crystal & symmetry & case & theory & remark & result \\
\hline
ZB GaAs & - & interstitial Si, lowest-energy structure on the migration pathway & HSE06 & the same calculation in r2SCAN missed its lab check & relaxation volume at charge +2, Fermi level at the top of the valence band 19.5 Å3; defect relaxation volume in charge state +2 at EF = E_CBM 57.0 Å3 \\
Si2N2O & Cmc21 & O on N's site next to a vacancy of N, in its lowest form at each charge & r2SCAN & not checked against measurements & relaxation volume ΔV_rel of the 0 charge state -2.2 Å3; biaxial strain coefficient of the formation energy, (001) plane, tensile strain positive, charge state q = 0 -116 meV/%; ∂E_form/∂ε for [100] uniaxial loading with free lateral relaxation, tensile strain positive, charge 0 -17 meV/% \\